First-principles data

Within vdW-DF-cx, Sr$_3$Zn$_6$Al$_3$Si$_2$Ge in C2 (remark: doubtful: it includes the strain energy of another functional's geometry) is found to have an enthalpy of mixing ΔH$_{mix}$ from the Imm2 end members SrZn$_2$AlSi and SrZn$_2$AlGe of 0.604 meV atom⁻¹.